Computed values

1. brezinaite (Cr3S4): r2SCAN B_0 75 GPa
2. BaCdInBi2 (P63/mmc): r2SCAN+rVV10 ΔH_f -0.53 eV/atom
3. LiAg2VO4 (Pmn21), (100) surface: r2SCAN surface energy per unit area 0.53 J/m2
4. Mn2Fe3Al3 (Immm), (010) surface: r2SCAN E_vac − E_F 4.25 eV
5. TaSiN2H (P3m1, #156): HSE06 calculated band gap 1.10 eV
6. NiZrSnO6 (P321, #150): r2SCAN+U+rVV10 ΔH_f -2.08 eV/atom
7. Ta3C2 (P4/nmm): r2SCAN magnetic moment per atom 0.00 μ_B/atom
8. Ti5Co8Ir2In5 (I4/m, #87): r2SCAN atomic volume 14.5 Å3/atom